Within HSE06, Al6C3N2 (R-3m) (at 12 GPa) (remark: doubtful: the gap is so narrow that the bands may be crossed or inverted) is found to have a theoretical minimum direct band gap of 0.941 eV. Sn2GeS6 (R-3) (on the lattice of Sn2GeSe6) was studied in vdW-DF-C09, where its theoretical minimum direct band gap equals 0.482 eV.